Calculations on ordered Sn0.375Si0.625 (space group P3m1, trigonal) with PET-MAD-S 1.6 (machine-learned potential) yield a lowest ω_opt(Γ) (< 0 if imaginary) of 37.26 cm⁻¹.
Calculations on Pt2Ru2GeSi3 (space group Pm, monoclinic) (-1.5% biaxial strain parallel to (001)) with DFT (PBE) yield a strain energy of 6.449 meV atom⁻¹ and a mean biaxial stress (tension positive) of -4.713 GPa.